Simulation summary

At the r2SCAN+rVV10 level, tetragonal Sc$_2$Cu$_2$Sr$_3$O$_5$S$_2$ (I4/mmm) shows a magnetic moment of 0.00 μ_B/atom.
At the DFT-r2SCAN level, Ba16Zn8OsW7O48 (Fm-3m) (remark: the magnetic order is undecided) shows a magnetic moment of 0.03 μ_B/atom.
According to DFT-r2SCAN, rhombohedral PtIr (R$\bar{3}$m) has a magnetic moment of 0.00 μ_B/atom.
At the DFT-HSE06 level, Th2C2Te (C2/m) shows a magnetic moment of 0.00 μ_B/atom.
At the r2SCAN+rVV10 level, tetragonal Ru$_5$W$_3$B$_2$ (P4/mbm) shows a magnetic moment of 0.00 μ_B/atom.
According to DFT-r2SCAN, YIr2B2 (Fddd) has a magnetic moment of 0.00 μ_B/atom.
According to DFT-r2SCAN, orthorhombic Be$_3$Ta$_2$ (Cmcm) has a magnetic moment of 0.00 μ_B/atom.
According to DFT-r2SCAN, trigonal Mg$_2$CaP$_2$ (P$\bar{3}$m1) has a magnetic moment of 0.00 μ_B/atom.
According to DFT-HSE06, BiInS2 (P21/c) has a magnetic moment of 0.00 μ_B/atom.
At the DFT-r2SCAN level, orthorhombic PdLa$_2$O$_4$ (Cmce) shows a magnetic moment of 0.00 μ_B/atom.
According to B3LYP, tetragonal YInAs$_2$O$_8$ (I$\bar{4}$m2) has a magnetic moment of 0.00 μ_B/atom.
At the DFT-r2SCAN level, orthorhombic ZnCa$_2$P$_2$ (Cmc2$_1$) shows a magnetic moment of 0.00 μ_B/atom.
At the DFT-r2SCAN level, monoclinic Cu$_9$NaSi$_3$ (C2/m) shows a magnetic moment of 0.00 μ_B/atom.
According to r2SCAN+rVV10, 1T-ZrSe$_2$ (P$\bar{3}$m1) has a magnetic moment of 0.00 μ_B/atom.
According to DFT-r2SCAN, monoclinic V$_3$DyBa$_2$O$_{11}$ (P2$_1$/c) (remark: 4f moments left out) has a magnetic moment of 0.00 μ_B/atom.
At the DFT-r2SCAN level, Ti3Co2Ga3 (P-62m) shows a magnetic moment of 0.00 μ_B/atom.